DFT results

At the r2SCAN with a full core hole level, an O atom (neighbours Ga at 1.81 Å (which has 4 O), Ga at 1.84 Å (4 O), Zn at 1.92 Å (4 O)) in amorphous InGaZnO4 (cooled at 3 K/ps) (defect-free, quenched sample 4, 1 eV broadening, energy scale calibrated to ZnO's measured peak) (remark: not checked against measurements; a learned potential made the glass) shows an absolute height of the 1st of 3 peaks in the oxygen K-edge absorption spectrum of 1.13 Mb, a peak absorption cross section at the oxygen K edge (2nd peak out of 3) of 0.82 Mb and an O K-edge absorption cross section at the 3rd of 3 peaks of 0.43 Mb.